When PtVGe (#11) is calculated with r2SCAN meta-GGA, the net spin moment is 0.00 μB per atom.

When CrSbO4 (Cmmm) is calculated with r²SCAN+U, the net spin moment is 0.00 μB per atom.

When TcCeBaN4 (#11) is calculated with r2SCAN meta-GGA, the net spin moment is 0.00 μB per atom.

When FrTiI3 (C2/m) is calculated with r²SCAN+U+rVV10, the net spin moment is 0.00 μB per atom.